Simulation summary

compound, system, theory, lowest Wiberg bond order from Ta to the ligand's O, highest Wiberg bond order from Ta to the ligand's O, lowest Wiberg bond order from Ta to hydroxide, highest Wiberg bond order from Ta to hydroxide, Wiberg bond order from Ta to water
[Ta(H3SiO4)2(OH)3(H2O)] dissolved in water, "distorted octahedral, singlet, ligand bound by 2 O, protonated at O ×6; ligand, in any protonation state: silicate", ωB97M-V/SMD//B3LYP-D4 with no outer waters, 0.76, 0.82, 0.77, 0.96, 0.26